According to LC-ωPBE-D3(BJ)/SMD//B3LYP-D4, HF-induced splitting of TaO(OH)2-OTaO(OH)2 (Ta2O5 model cluster) at its Ta–O bond with H3O⁺ as co-reactant under aqueous conditions (3 extra explicit H2O, [preassociated etchant] = 1 M, via initial coordination of the entering group to the metal) (remark: this method missed its lab check; includes the metal's uptake of water; the metal may hold too few waters; forms with a further bridge, which can be much lower, were left out) has a Gibbs free energy of the product complex relative to the separated reactants at 25 °C of -129.1 kJ mol⁻¹.

At the r²SCAN with HSE06 band edges level, Re on Y's site in rhombohedral YOF (R-3m) (remark: spin-orbit coupling matters here, and is left out; less sure for a partly filled d or f shell; an unsure finite-size correction; the carriers may be the host's own; a charge may not be stable; the host's gap may be too narrow) shows a (4+/3+) charge transition level above the VBM of 0.99 eV and a (4+/3+) charge transition level below the CBM of 5.65 eV.

At the r²SCAN molecular dynamics level, one impact of a neutral 50 eV Ar atom on α-quartz SiO2(0001) with 9.7 geminal silanols per nm², after 6.3 exchanges per nm² of OH for Cl (incident along the normal, on a line that passes 1.52 Å from Cl 0.7 Å above the top and 1.33 Å from O 2.2 Å below the top, slab at 0 K, depths below the host's highest atom, negative above it) (remark: the total energy wasn't well conserved; one trajectory, not a mean) shows a substrate kinetic energy E_k at 441.3 fs of 9.33 eV.

According to HSE06 on r²SCAN geometries, an O atom (bonded to 3 In and 1 Ga; 3.22 Å from the defect) at an O vacancy (charge +2; the missing O was bonded to 3 In and 1 Ga; nearest metals In at 2.1 Å, Ga at 2.4 Å, In at 2.5 Å, In at 2.7 Å and Ga at 3.3 Å) in amorphous In-Ga-O with In:Ga = 3:1 (remark: such values missed their lab check; a learned potential made the glass) has a C_Q (e²qQ/h) of ¹⁷O of -1.57 MHz.

At the r²SCAN+rVV10 level, the band of the antisymmetric Hf-O stretch of OH bonded to two Hf (4 modes per cell) on aminated monoclinic HfO2(001), with 3.8 bridging NH2 and 3.8 bridging OH per nm² (1.1 nm² cell) shows an average bond length for the stretching mode of 2.143 Å and a longitudinal interatomic force constant (Cartesian IFC) of the bond of 5.0 eV/Å².

At the LAK ΔSCF on r²SCAN geometries level, an In atom (with a share of the trapped electrons; neighbours O at 2.09, 2.16, 2.25 and 2.28 Å; nearest metal In at 2.84 Å; 1.96 Å from the defect) at an O vacancy (charge 0; the missing O was bonded to 4 In; nearest metals In at 1.4 Å, In at 2.0 Å, In at 2.4 Å, In at 2.8 Å and Zn at 3.7 Å) in amorphous In-Zn-O with In:Zn = 2:1 (remark: not checked against measurements; a learned potential made the glass) shows an E_B(In 3d) − ⟨E_B(In 3d, defect-free film)⟩ of -0.11 eV.

At the r²SCAN+rVV10 level, the etch step (*N)SiF3 + HF(g) → *NH + SiF4(g) (HF breaking the last Si-N back bond, with a neighbouring group of the surface as the proton's relay; once the site has reacted with 2 HF) on β-Si3N4(0001) (OH: 6.0 nm⁻², NH: 6.0 nm⁻²) (1.50 nm² surface cell) (remark: the surface is metastable, as it has a lower form) shows a post-reaction outward dipole of the simulation cell minus that of the pre-reaction surface (any gas-phase product excluded) of 0.48 e Å.

At the LAK on r²SCAN geometries level, an O atom (bonded to 3 Ga at 1.84 to 1.92 Å) in amorphous In-Ga-O with In:Ga = 1:5 (quenched structure 6, no defects) (remark: such values missed their lab check; a learned potential made the glass) shows a C_Q (e²qQ/h) of ¹⁷O of 5.97 MHz.

At the HSE06 level, Mo at the Pb position in tetragonal lead titanium oxide shows a shortest Mo–O separation, defect charge +1 of 1.97 Å and an off-center displacement of Mo (charge state +1) of 0.58 Å.

At the r2SCAN level, wurtzite Al0.75Sc0.25N doped with Si (6.25% of cation sites), charge-compensated by cation vacancies (2.08% of cation sites) ((0001) epitaxial film, biaxial strain of -1%, alloy modelled by one Al32Sc12Si3N48 SQS, spatially uniform P reversal passing through hexagonal BN-like layers) (remark: the same calculation in r2SCAN+rVV10 missed its lab check; real films switch at far lower fields) shows an E_c,int from the path's maximum slope, forward direction of 30.7 MV/cm and a backward-switching intrinsic E_c, from the steepest gradient of the energy–polarization path of 32.5 MV/cm.

At the r²SCAN+rVV10 on r²SCAN geometries level, Ir interstitial in a-Hf2Si2O5N2 (mean over the most stable site of each cell) (remark: not checked against measurements; a learned potential made the glass) shows a (3+/+) charge transition level above the VBM of 0.74 eV, a (+/0) charge transition level above the VBM of 1.56 eV and an acceptor ionization energy (0/-) of 1.89 eV.

According to r2SCAN, an additional C atom in a-TaN (one cell, most favorable site, Ta–2.09/2.16/2.20/2.22/2.31/2.40 Å) (remark: a most stable site has a host atom moved to another place, and a lower one may have been missed; a learned potential made the glass) has a C vibrational frequency (frozen host, lowest of three modes) of 507 cm^-1, a C local vibrational mode (LVM) frequency (middle of three, fixed host) of 648 cm^-1 and a vibrational frequency ν_max of C (highest of 3 modes, fixed host) of 731 cm^-1.

At the r2SCAN level, a Ga atom (bonded to 4 O; to 5 O without the defect; 2.22 Å from the defect) at an O vacancy holding one H (charge +1; as H on metal; the missing O was bonded to 3 Ga; nearest metals Ga at 1.9 Å, Ga at 2.2 Å, Ga at 2.6 Å, Ga at 2.7 Å and Ga at 2.9 Å) in amorphous Ga2O3 (remark: not checked against measurements; a learned potential made the glass; without the cell's charged background, about 0.2 eV higher per unit of positive charge; with the core hole its sign may differ) shows a Ga 1s binding energy shift in the initial-state approximation, relative to the Ga mean in the pristine film of 0.46 eV and an initial-state gallium 1s core-electron binding energy minus that of the same atom without the defect of 0.46 eV.

According to LAK on r²SCAN geometries, an In atom (neighbours O at 2.09, 2.14, 2.14 and 2.14 Å; nearest metal Ga at 3.13 Å; 1.73 Å from the defect) with the most spin in its sphere at an O vacancy with one H 3.7 Å away (charge 0; as H on metal; the missing O was bonded to 1 In and 2 Ga; the metals nearest to the vacant site are In at 1.7 Å, Ga at 1.8 Å, In at 2.7 Å, Ga at 2.8 Å and Ga at 3.2 Å) in In-Ga-Zn oxide (amorphous, 1:2:1 metal atomic ratio) (remark: a learned potential made the glass; it may ionize in a larger cell; this form is never the stable one in HSE06) has a site-projected s spin magnetisation (PAW sphere) of 0.076 electrons, an α minus β p-electron population in the atom's PAW sphere of 0.058 electrons and a d-orbital spin population in the atom's PAW sphere of 0.007 electrons.

At the r²SCAN+rVV10 level, the reaction Si-CH3 + H2S → Si-SH + CH4 of one molecule with one Si-CH3 bond in porous organosilicate glass (SiCOH) with two methyl groups to three Si (modelled as Si27C18O45H54) (at one 1.84 Å bond picked as typical, with the attacked Si bonded to O at 1.62, O at 1.62, O at 1.64 and C at 1.84 Å, and the leaving C to H at 1.09, H at 1.09, H at 1.09 and Si at 1.84 Å at angles of 111°, 111° and 111° to the bond) (remark: this method missed its lab check on reaction energies; the glass is a bond-switching model) shows a ΔG_rxn (25 °C, gas-phase byproduct, each gas at 1 bar) of -0.49 eV, a ΔG_rxn (400 °C, gas-phase byproduct, each gas at 1 bar) of -0.42 eV and a ΔG_rxn (900 °C, gas-phase byproduct, each gas at 1 bar) of -0.32 eV.

According to BEEF-vdW on rescaled rev-vdW-DF2 geometries, a single titanium solute atom on a substitutional site 2.3 Å below the (10-11) surface of ruthenium (remark: the same calculation in rev-vdW-DF2 missed its lab check on pure metals) has a substitution energy of Ti for Ru relative to bulk Ti and bulk Ru of -1.36 eV and an E_seg (vs. equivalent site 4.4 Å deep, negative when this site is preferred) of -0.27 eV.